With GGA-PBE, we obtain for SnO2 (P42/nmc) a lattice constant a of 3.593 Å and a unit-cell parameter c of 5.533 Å.
With GGA-PBEsol, we obtain for HfSi2 (C2/c, no. 15) a lattice constant a of 3.653 Å, a unit-cell parameter b of 14.36 Å and a unit-cell parameter c of 3.635 Å.